Relaxed structures from a DFT study of CH2 adsorbed on Co/Si-terminated CoSi2(110)

They can include metastable forms and reference structures, such as a clean host or a free molecule. Learned potentials proposed many of the starting structures, and made any amorphous part.

A slab (CCo30H2Si60), relaxed in rev-vdW-DF2 with the first 54 atoms held:
93
Lattice="11.3475 0 0 -3.7825 10.6985 0 0 0 22.5" pbc="T T F"
Co 0 0 6
Si 6.935 0.446 6
Si 9.456 1.337 6
Co 5.043 1.783 6
Si 0.63 2.229 6
Si 3.152 3.12 6
Co -1.261 3.566 6
Si 5.674 4.012 6
Si 8.195 4.904 6
Co 3.783 5.349 6
Si -0.63 5.795 6
Si 1.891 6.687 6
Co -2.522 7.132 6
Si 4.413 7.578 6
Si 6.935 8.47 6
Co 2.522 8.915 6
Si -1.891 9.361 6
Si 0.63 10.253 6
Si 1.261 0.446 7.891
Co 8.195 0.892 7.891
Si 3.783 1.337 7.891
Si 6.304 2.229 7.891
Co 1.891 2.675 7.891
Si 8.826 3.12 7.891
Si 0 4.012 7.891
Co 6.935 4.458 7.891
Si 2.522 4.904 7.891
Si 5.043 5.795 7.891
Co 0.63 6.241 7.891
Si 7.565 6.687 7.891
Si -1.261 7.578 7.891
Co 5.674 8.024 7.891
Si 1.261 8.47 7.891
Si 3.782 9.361 7.891
Co -0.63 9.807 7.891
Si 6.304 10.253 7.891
Co 0 0 9.783
Si 6.935 0.446 9.783
Si 9.456 1.337 9.783
Co 5.043 1.783 9.783
Si 0.63 2.229 9.783
Si 3.152 3.12 9.783
Co -1.261 3.566 9.783
Si 5.674 4.012 9.783
Si 8.195 4.904 9.783
Co 3.783 5.349 9.783
Si -0.63 5.795 9.783
Si 1.891 6.687 9.783
Co -2.522 7.132 9.783
Si 4.413 7.578 9.783
Si 6.935 8.47 9.783
Co 2.522 8.915 9.783
Si -1.891 9.361 9.783
Si 0.63 10.253 9.783
Co 8.196 0.891 11.639
Co 1.895 2.667 11.617
Co -0.634 9.813 11.616
Si 1.25 0.441 11.704
Si 3.793 1.34 11.704
Si 6.292 2.222 11.692
Si 8.832 3.113 11.674
Si 0.005 4.013 11.712
Co 6.951 4.453 11.664
Si 2.522 4.901 11.715
Si 5.052 5.796 11.672
Co 0.63 6.241 11.655
Si 7.557 6.688 11.673
Si -1.261 7.581 11.716
Co 5.657 8.029 11.661
Si 1.256 8.468 11.713
Si 3.776 9.366 11.675
Si 6.315 10.261 11.693
Si 6.945 0.481 13.538
Si 9.451 1.303 13.54
Si 0.667 2.244 13.54
Si 3.123 3.106 13.54
Co 10.059 3.505 13.527
Si 5.679 3.981 13.518
Co 3.847 5.326 13.528
Co 8.759 7.158 13.53
Si 6.92 8.497 13.521
Co 2.549 8.979 13.528
Si -1.859 9.375 13.539
Si 0.591 10.235 13.54
Co 0.002 0.001 13.579
Co 5.043 1.776 13.579
Si 8.248 4.919 13.555
Si -0.659 5.784 13.564
Si 1.92 6.701 13.564
Si 4.364 7.565 13.558
C 0.632 6.239 14.903
H 0.933 5.385 15.528
H 0.332 7.087 15.537

A slab (CCo30H2Si60), relaxed in rev-vdW-DF2 with the first 54 atoms held:
93
Lattice="11.3475 0 0 -3.7825 10.6985 0 0 0 22.5" pbc="T T F"
Co 0 0 6
Si 6.935 0.446 6
Si 9.456 1.337 6
Co 5.043 1.783 6
Si 0.63 2.229 6
Si 3.152 3.12 6
Co -1.261 3.566 6
Si 5.674 4.012 6
Si 8.195 4.904 6
Co 3.783 5.349 6
Si -0.63 5.795 6
Si 1.891 6.687 6
Co -2.522 7.132 6
Si 4.413 7.578 6
Si 6.935 8.47 6
Co 2.522 8.915 6
Si -1.891 9.361 6
Si 0.63 10.253 6
Si 1.261 0.446 7.891
Co 8.195 0.892 7.891
Si 3.783 1.337 7.891
Si 6.304 2.229 7.891
Co 1.891 2.675 7.891
Si 8.826 3.12 7.891
Si 0 4.012 7.891
Co 6.935 4.458 7.891
Si 2.522 4.904 7.891
Si 5.043 5.795 7.891
Co 0.63 6.241 7.891
Si 7.565 6.687 7.891
Si -1.261 7.578 7.891
Co 5.674 8.024 7.891
Si 1.261 8.47 7.891
Si 3.782 9.361 7.891
Co -0.63 9.807 7.891
Si 6.304 10.253 7.891
Co 0 0 9.783
Si 6.935 0.446 9.783
Si 9.456 1.337 9.783
Co 5.043 1.783 9.783
Si 0.63 2.229 9.783
Si 3.152 3.12 9.783
Co -1.261 3.566 9.783
Si 5.674 4.012 9.783
Si 8.195 4.904 9.783
Co 3.783 5.349 9.783
Si -0.63 5.795 9.783
Si 1.891 6.687 9.783
Co -2.522 7.132 9.783
Si 4.413 7.578 9.783
Si 6.935 8.47 9.783
Co 2.522 8.915 9.783
Si -1.891 9.361 9.783
Si 0.63 10.253 9.783
Co 8.161 0.904 11.645
Co 1.894 2.656 11.637
Co 6.943 4.468 11.609
Co 5.681 8.021 11.618
Si 1.236 0.446 11.7
Si 3.805 1.352 11.712
Si 6.266 2.248 11.719
Si 8.828 3.127 11.694
Si -0.014 3.989 11.705
Si 2.534 4.904 11.685
Si 5.034 5.787 11.699
Co 0.624 6.221 11.654
Si 7.574 6.687 11.694
Si -1.268 7.57 11.685
Si 1.271 8.441 11.665
Si 3.791 9.366 11.672
Co -0.602 9.821 11.741
Si 6.286 10.261 11.682
Si -2.004 9.322 13.449
Si 6.885 0.471 13.548
Si 9.395 1.334 13.539
Si 0.629 2.237 13.544
Si 3.05 3.17 13.544
Si 5.741 4.058 13.535
Si -0.656 5.792 13.509
Si 1.925 6.697 13.522
Si 4.423 7.572 13.521
Co 2.55 8.911 13.503
Co 11.292 0.003 13.562
Co 4.957 1.913 13.648
Co 10.071 3.556 13.573
Si 8.146 4.865 13.56
Co 3.787 5.33 13.58
Co 8.803 7.111 13.568
Si 6.885 8.453 13.551
Si 0.669 10.2 13.644
C 4.009 0.685 14.98
H 2.948 0.847 15.204
H 4.627 0.67 15.888
